First-principles data

At the LDA on r2SCAN+rVV10 geometries level, a shorted capacitor of polar (Pca21) Hf0.5Zr0.5O2 (111) between Ru(0001) electrodes (6 cation planes thick, ordered alloy, hcp Ru strained to fit the film, abrupt single-domain model, polarization counted from cubic fluorite, polarized from bottom to top, with one O vacancy in the outermost layer at the bottom interface, one per 45 Å², neutral cell) (remark: not checked against measurements) shows an energy of vacancy formation (uncorrected, O$_{2}$ reservoir at 0 K) of 3.91 eV.
At the r2SCAN+rVV10 level, an MFM capacitor at 0 V (ferroelectric: Pca21 Hf$_{0.5}$Zr$_{0.5}$O$_{2}$ (111), both electrodes: Rh (111)) (6 cation planes thick, ordered alloy, fcc Rh strained to fit the film, abrupt single-domain model, polarization counted from cubic fluorite, polarized from bottom to top, with one O vacancy just above cation plane 5 from the bottom (by its place in the cubic fluorite), on a site that is fourfold in the bulk, one per 45 Å², neutral cell) (remark: not checked against measurements) shows an energy of vacancy formation (uncorrected, O$_{2}$ reservoir at 0 K) of 5.83 eV, a net electrons gained by the bottom electrode's host atoms from the defect (QTAIM) of 0.11 and a Bader electron transfer from the defect to the top electrode atoms of 0.52.